First-principles data

[DD-PBE0 on HSE06 geometries] cubic O₃Y₂, Hf_Y–Hᵢ center, charge -1, spin 1/2, on the Y site with 6 O at a mean 2.28 Å, about C1 symmetry, nucleus: Y with 6 O at 2.23 to 2.45 Å, with the most spin (remark: hardly checked against measurements for such a metal; the orbital term is left out, and may be large; the isotropic part lacks core polarization): ⁸⁹Y isotropic hyperfine coupling constant = -35.5 MHz, ⁸⁹Y uniaxial hyperfine constant (A∥ − a_iso)/2 = -3.78 MHz